DFT results

Formula & Space group & Theory & Density of states within about 0.4 eV of the Fermi energy [states/eV per atom] & Spin polarisation near the Fermi level [%] & Maximum spin magnetic moment on a single atom [μB] \\
\hline
SrCaHfRuO6 & I-4 & DFT-PBEsol & 0.299 & -68.20 & 1.058 \\